Computed values

* BaTe2 (space group I4/mcm), +1% biaxial strain in the (001) plane: PBE mean electron effective mass 0.34 electron masses
* alpha-LiFeO2-type LiInO2, biaxially strained by +3% in the (001) plane: HSE06@PBE computed smallest direct gap 3.864 eV